We ran DFT-HSE06 on Ti3Si4C7 (R3m) (under 1.5 GPa pressure) and found that its photon energy at which the absorption coefficient reaches 10 μm⁻¹ is 2.000 eV, its reflectivity at 589 nm is 36.46 %, its refractive index at 589 nm is 3.895, its imaginary part of the refractive index at 589 nm is 0.747, its refractive index at 193 nm is 2.199 and its imaginary part of the refractive index at 193 nm is 1.584. When ordered YAs0.5Sb0.5 (P-3m1) is calculated with DFT-HSE06, the density of states within about 0.4 eV of the Fermi energy is 0.112 states/eV per atom. We ran DFT-r2SCAN on Ga2Cu2SeTe3 (Cm) and found that its relative energy E_rel (reference: C2 ordering) is 28.86 meV per atom. We ran DFT-r2SCAN on HgCdAu4Br8 (Amm2) (fixed Ag4CdHgBr8 cell) and found that its photon energy at which the absorption coefficient reaches 10 μm⁻¹ is 3.559 eV, its reflectivity at 589 nm is 15.85 %, its refractive index at 589 nm is 2.322, its imaginary part of the refractive index at 589 nm is 0.035, its refractive index at 193 nm is 1.644 and its imaginary part of the refractive index at 193 nm is 1.242. We ran r2SCAN+D3(BJ) on C4H12F4O2S2Sn2 (P-1) (under 3 GPa pressure) (remark: without LO-TO splitting) and found that its highest phonon wavenumber at q = 0 (without LO–TO splitting) is 3215 cm^-1. We ran DFT-PBEsol on Sc5MnPd4 (P4/mmm) (spins ferromagnetic) (remark: doubtful) and found that its largest local magnetic moment (spin contribution) is 1.374 Bohr magnetons. When VRu3 (P63/mmc) is calculated with mBEEF (remark: doubtful: it includes the strain energy of another functional's geometry), the heat of formation is -0.14 eV per atom. When sodium lanthanum titanate (P4/mmm) (fixed NaLaZr2O6 cell) is calculated with DFT-HSE06, the computed VBM–CBM gap is 2.85 eV.